Simulation summary

Task: estimate the GGA-PBEsol result for the (10-10) face of BaS3Ta [P6_3/mmc] (11.8 Å thick layer).
Answer: average distance from each atom to its closest neighbor 2.614 angstrom, distance between the top and bottom atomic planes of the slab 10.01 angstrom and minimum interatomic distance 2.448 angstrom

Q: What does GGA-PBEsol give for Bi2Ge2Se5 [Cm]?
A: The atomic volume is 26.8 Å³/atom.

Task: estimate the PBE+D3(BJ) result for a 2D slab of InSSbTe2 [R3m] (1 layer thick).
Answer: ΔHf -0.20 eV/atom

Task: estimate the HSE06@PBE result for the (001) face of ordered Ge0.4Si0.6 [C2/m] (slab thickness 16.1 Å, H-passivated).
Answer: E_vac − E_VBM 4.97 eV

Task: estimate the RPBE result for the (100) face of Pb6S5Se [C2/m] (12.8 Å thick layer) (remark: doubtful: it includes the strain energy of another functional's geometry).
Answer: E_surf 0.14 J m-2

Task: estimate the GGA-PBE result for the (110) face of C3NbTaTi [I4mm] (6.7 Å thick layer).
Answer: workfunction 3.55 eV

Task: estimate the GGA-PBEsol result for Al8As3PSb4 [I-4m2].
Answer: atomic volume 25.6 Å³/atom

Q: What does vdW-DF-cx give for the (100) face of MgO2Pb [P4/nmm] (6.4 Å thick layer)?
A: The conduction band minimum below the vacuum level is 3.47 eV.